Computed values

Crystal; Symmetry; Case; Theory; Remark; γ_surf [J/m²]; measured
BaNiS2; P4/nmm; (001) surface, 8.8 Å film; vdW-DF-cx; doubtful: it includes the strain energy of another functional's geometry; 0.42; -
beta-MgPd3; Pm-3m, cubic; (111)-oriented surface, 9.0 Å film; EAM (force field); -; 1.02; -
Rh2O3; R-3c, rhombohedral; (0001)-oriented surface, 9.3 Å film; MACE-MPA-0 (machine-learned potential); -; 0.80; -
LiAgTa2Te6; C2/m, monoclinic; (010)-oriented surface, 7.3 Å film; r²SCAN; doubtful: it includes the strain energy of another functional's geometry; 0.50; -
half-Heusler TiPtGe; -; (110)-oriented surface, 10.5 Å film; PBEsol; -; 2.16; -
NiGe; Pmmn, orthorhombic; (010)-oriented surface, 10.1 Å film; PBE; -; 1.08; -
HfTaNbC3; Imm2; (010) surface, 4.5 Å film; PBEsol; -; 2.02; -
Li3As; Pm-3m, cubic; (111)-oriented surface, 4.5 Å film; PBEsol; -; 0.45; -
Ni2AuSn; Fm-3m; (110) surface, 4.3 Å film; PBE; doubtful: it includes the strain energy of another functional's geometry; 0.90; -
CsRb; P21/m, monoclinic; (010)-oriented surface, 12.6 Å film; PET-MAD-S 1.6 (machine-learned potential); -; 0.06; -
RuAsN; Pmn21, orthorhombic; (100)-oriented surface, 7.1 Å film; PBEsol; -; 1.69; -
Pt2GeSi; Pmn21; (100) surface, 7.3 Å film; LDA; doubtful: it includes the strain energy of another functional's geometry; 1.63; -
TiO2-B; -; (001)-oriented surface, 12.7 Å film; SevenNet-0 (machine-learned potential); -; 0.36; TiO2 (rutile, P42/mnm): mean surface energy = 2.2 J/m² (calorimetry)
MgZnTe2; R3m, rhombohedral; (11-20)-oriented surface, 8.8 Å film; MACE-MPA-0+D3(BJ) (machine-learned potential); -; 0.42; -
rutile MgF2; P42/mnm; (001) surface, 4.5 Å film; PET-MAD-S 1.6 (machine-learned potential); -; 1.27; -
bct Sn; I4/mmm, tetragonal; (100)-oriented surface, 11.9 Å film; PBE; doubtful: it includes the strain energy of another functional's geometry; 0.43; Sn (phase not stated): mean surface energy = 0.68 J/m² (at melting point)
NiAs-type PtSb; P63/mmc, hexagonal; (10-10)-oriented surface, 11.0 Å film; PET-OMAD-S (machine-learned potential); -; 0.67; -
TiPdSi2; P21/m, monoclinic; (100)-oriented surface, 9.7 Å film; MS2; doubtful: it includes the strain energy of another functional's geometry; 1.47; -
orthorhombic InS; Pnnm; (010) surface, 21.4 Å film; WC; doubtful: it includes the strain energy of another functional's geometry; 0.78; -
GaAl2AsSb2; Imm2, orthorhombic; (100)-oriented surface, 6.4 Å film; PBE+D3(BJ); doubtful: it includes the strain energy of another functional's geometry; 0.78; -
rock salt CsF; Fm-3m, cubic; (110)-oriented surface, 17.1 Å film; PBE+D3; -; 0.46; -
Li; Fm-3m, cubic; (001)-oriented surface, 19.4 Å film; WC; doubtful: it includes the strain energy of another functional's geometry; 0.50; -
HgZnS2; P3m1; (11-20) surface, 7.9 Å film; PBEsol; -; 0.26; -
Cd2SeS; Pmn21, orthorhombic; (100)-oriented surface, 4.3 Å film; PET-MAD-S 1.6+D3(BJ) (machine-learned potential); -; 0.45; -
Ni4InSb; P-6m2; (11-20) surface, 4.2 Å film; vdW-DF-cx; doubtful: it includes the strain energy of another functional's geometry; 1.37; -
TiWO4; P-421m; (001) surface, 11.6 Å film; PBE; -; 1.31; -
NbP; I41md, tetragonal; (110)-oriented surface, 4.7 Å film; PBEsol; doubtful: it includes the strain energy of another functional's geometry; 2.30; -
t-Te; -; (10-11)-oriented surface, 11.6 Å film; revPBE+D3(BJ); -; 0.91; -
rock-salt InN; Fm-3m; (001) surface, 9.3 Å film; WC; doubtful: it includes the strain energy of another functional's geometry; 0.93; -
Cd3HgZnTe5; R3m, rhombohedral; (11-20)-oriented surface, 9.2 Å film; PBE; -; 0.17; -
CaBAs; C2/m, monoclinic; (010)-oriented surface, 3.6 Å film; PBEsol; doubtful: the cells may differ in a second way, such as a distortion that only some of them made, so their differences needn't come from the stated change; 0.42; -
ZrSiC2; P3m1, trigonal; (11-20)-oriented surface, 6.6 Å film; LDA; doubtful: it includes the strain energy of another functional's geometry; 1.56; -